First-principles data

DFT (PBEsol) run on S substituting for Ni at the Σ3 (111)[1-10] symmetric tilt grain boundary in CsCl-type NiAl, 1.76 solute atoms per nm² (remark: not checked against measurements) finished: minimum E_seg with respect to an equivalent bulk NiAl site (negative if bound) = -1.36 eV